At the HSE06 ΔSCF on r2SCAN geometries level, an In atom (with a share of the trapped electrons; neighbours O at 2.06 and 2.14 Å; nearest metal Zn at 2.56 Å; 2.48 Å from the defect) at an O vacancy holding one H (charge -1; as H on metal; the missing O was bonded to 2 In and 1 Ga; nearest metals Ga at 2.0 Å, In at 2.6 Å, In at 2.9 Å, Ga at 2.9 Å and Zn at 3.3 Å) in reduced-density amorphous InGaZnO4 (ρ = 5.53 g cm⁻³) (remark: not checked against measurements; a learned potential made the glass; metals trap two of the electrons, and in HSE06 such forms are almost never as stable as charge +1; without the cell's charged background, about 0.2 eV higher per unit of positive charge) shows an In 3d core-level binding energy shift relative to the In average in the defect-free film of -0.28 eV.